Crystal; Space group; System; Method; Remark; Result
KHSeO3(001); P-1; 11.7 Å film; r2SCAN+D4; -; EA 0.7 eV
TiS3; -; neutral antisite sulfur on the titanium sublattice in a sheet, 32-atom cell; HSE12s; doubtful; E_vac − E_VBM 5.4 eV